Computed values

We ran r2SCAN meta-GGA on Ca2YAg2 (space group P4/mbm) and found that its unscreened free-electron (Drude) plasma energy is 2.68 eV, its minimum Drude plasma frequency over polarization directions is 2.19 eV, its lowest plasmon energy is 4.33 eV, its width of the transparency window above the plasmon is 0.00 eV, its Q_LSP (−ε′/ε″) at 633 nm is 0.84 and its percentage of solar radiation absorbed by an opaque slab is 33 %.

We ran r2SCAN meta-GGA on LaYInSn (space group Amm2) and found that its unscreened free-electron (Drude) plasma energy is 2.77 eV, its minimum Drude plasma frequency over polarization directions is 1.91 eV, its lowest plasmon energy is 12.35 eV, its percentage of solar radiation absorbed by an opaque slab is 54 %, its daylight transmittance of a 10 nm film is 27 % and its spectral extent of optical hyperbolicity is 0.00 eV.